Calculated properties

orthorhombic Ti1 W1 (space group #59) | DFT-PBEsol | V/N: 16 Å^3/atom
K2NiF4-type barium orthoplumbate, shear strain of +1.8% between the [001] and [110] directions | PET-OMAD-S (machine-learned potential) (remark: without LO-TO splitting) | maximum zone-center phonon frequency (no LO-TO splitting): 547 cm-1
GeO2, sheet | PBE+SOC | calculated energy gap: 3.0 eV
trigonal Cd3 Se1 Te2 (space group #156), [0001] axis strained uniaxially by -1.2% | bond-order (force field) | strain energy Es: 0.784 meV/atom | uniaxial stress (+ tensile, − compressive): -0.654 GPa
InScAl2S6 (space group Cm) | DFT-r2SCAN | V/N: 21 Å^3/atom
monoclinic ordered SrGa1.5Al2.5 (space group #3), P = 1 GPa | DFT-PBEsol | DOS near EF (about ±0.2 eV): 0.235 states/eV per atom
cubic Ru2 Ta1 Ti1 (space group #225), P = 12 GPa | DFT-PBE | lowest Γ-point phonon frequency excluding acoustic modes (imaginary reported as negative): 177.2 cm-1
hcp elemental ruthenium (space group #194), +2.25% biaxial (0001) strain at constant perpendicular cell length | WC | calculated energy gap: 0.0 eV [experimental value: unstrained Ru (hexagonal, P63/mmc): band gap 0 eV (a metal, no gap)]
B2 W0.5Mo0.5 | LDA (VWN) (remark: doubtful: the k-mesh, or the interpolation on it, may be too coarse) | average electron speed at the Fermi level: 6.183 10⁵ m/s
monoclinic ordered Sn0.75Ge0.25S0.125Se0.625Te0.25 (space group #6) | PW91 | directional harmonic mean hole mass ⟨1/mh*⟩⁻¹: 0.804 m0
monoclinic I1 P1 Sn1 (space group #8), shear strain of +1.12% between the [010] and [001] directions | DFT (LDA) | calculated direct band gap: 0.473 eV
hexagonal Al1 Na1 Pt3 (space group #191), [0001] axis strained uniaxially by -1% | DFT-PBE | strain energy Es: 0.869 meV/atom | uniaxial stress (+ tensile, − compressive): -1.749 GPa